OsN3O3Br (P6_3mc)
functional: rVV10
formation enthalpy: -0.16 eV/atom

Nb2Co3Ir (R-3m)
functional: PET-OMat-S (machine-learned potential)
formation enthalpy: -0.23 eV/atom

VNiBi (P63/mmc)
functional: DFT (LDA)
remark: not the ground state; doubtful: it includes the strain energy of another functional's geometry
formation enthalpy: 0.33 eV/atom

HfWS3Se (R3m)
functional: DFT (r2SCAN)
remark: doubtful: it includes the strain energy of another functional's geometry
formation enthalpy: -1.12 eV/atom

YScGa6 (P4/mmm)
functional: hybrid DFT (HSE06)
remark: doubtful: it includes the strain energy of another functional's geometry
formation enthalpy: -0.55 eV/atom

NiAlAsSe (R3m)
functional: BEEF-vdW
formation enthalpy: -0.27 eV/atom

LaAgS (P4/nmm)
functional: mBEEF
formation enthalpy: -1.20 eV/atom

K4ZnAsP (R3m)
functional: DFT (PBEsol)
formation enthalpy: -0.40 eV/atom